Computed values

compound, space group, method, cell volume per atom [Å^3/atom]
CsRb3Br8, "Cm, no. 8", DFT-PBEsol, 41
Y6LuScO2, "Fm-3m, no. 225", DFT-HSE06, 24